CsBaCl₃ (space group P4/mbm)
functional: r²SCAN
atomic volume: 40.2 A^3/atom

Al₅P₂As₂Sb (space group R3m), 1.5 GPa
functional: MACE-MPA-0 (machine-learned potential)
atomic volume: 22.8 A^3/atom